r2SCAN meta-GGA run on Sr2Ga2Si2PN5 [P1, No. 1] finished: electron effective mass = 0.41 electron masses
r2SCAN+SOC run on SrAuP [Cmcm, No. 63] finished: theoretical band gap = 0.00 eV